DFT results

InGaZnO₄ in the amorphous state, In atom (with a share of the trapped electrons; neighbours O at 2.12, 2.13, 2.21 and 2.27 Å; nearest metal In at 2.83 Å; 1.78 Å from the defect) at an O vacancy holding one H (charge -1; as H on metal; the missing O was bonded to 3 In and 1 Ga; nearest metals In at 1.6 Å, In at 1.8 Å, In at 2.2 Å, Zn at 3.5 Å and Ga at 3.6 Å) / HSE06 on r2SCAN geometries (remark: such values missed their lab check, which had only other elements; a learned potential made the glass; metals trap two of the electrons, and in HSE06 such forms are almost never as stable as charge +1) / C_Q(¹¹⁵In): -139 MHz / ηQ: 0.72
AlN, V(N)–Hᵢ center, charge 0, Cs symmetry, local vibrational mode: the 2nd highest of 3, a bend or wag of H across its bonds to Al and Al / r2SCAN / harmonic frequency: 1150 1/cm
gas-phase reaction Ga(OEt) → GaH + MeCHO / CCSD(T)//PBE0-D3(BJ) (remark: not checked against measurements; the saddle lies below the separated products) / one-step activation enthalpy at 298 K: 167.8 kJ mol⁻¹
Cu-for-Si substitution at the β-Si₃N₄(0001)/Si-terminated CoSi₂(111) CSL interface, 1 solute per 0.49 nm², 4:1 surface unit cell match, twist angle 0°, Si₃N₄ strain -1.2% and -1.2% / RPBE (remark: the same calculation in r2SCAN missed its lab check; an idealized interface, with no sites tried inside the Si3N4; the fracture surfaces are metastable) / effect of solute on work of separation, per solute atom, Rice-Wang (positive = cohesion-enhancing, negative = embrittling), CoSi₂-side fracture surface carrying the solute: 0.36 eV